r2SCAN+rVV10 gives the band of the O-H stretch of hydrogen-bonded OH bonded to Si (one mode per cell) at the reacting site after the step O-Ru(C5H5)* + H2O + H2O → O-Ru(OH)* + CpH + H2O (earlier: RuCp2 binds at O-H and loses Cp as CpH) on α-cristobalite SiO₂(101) slab bearing 4.9 single silanols (≡Si-OH) per square nanometer of surface (A_cell = 1.6 nm²) (remark: the product may have lower forms) a mean length of the stretching bonds of 0.986 Å, a Cartesian force constant between the bond's two atoms (along the bond) of 38.5 eV/Å² and a hydrogen-bond length from H to O of 1.74 Å.